| Compound | Symmetry | Theory | Electronic permittivity by r2SCAN | experimental value |
|---|---|---|---|---|
| TlCl3 | Pnnm | DFT (r2SCAN) | 4.54 | - |
| ZnOsSi | #43 | DFT (r2SCAN) | 21.64 | - |
| Cu3TaPo4 | #215 | DFT (r2SCAN) | 9.88 | - |
| gallium(III) sulfide | #164 | DFT (r2SCAN) | 6.16 | Ga2S3 (γ, F-43m): electronic permittivity = 5.8 (298 K, infrared reflectivity) |
| CdZn2Sn3N6 | I-4 | DFT (r2SCAN) | 9.21 | - |
| Y3K2BO4N2 | #166 | DFT (r2SCAN) | 3.59 | - |
| ordered Cd0.5Zn0.5Te | #115 | DFT (r2SCAN) | 7.69 | - |
| ZnTaReON3 | P-4m2 | DFT (r2SCAN) | 9.91 | - |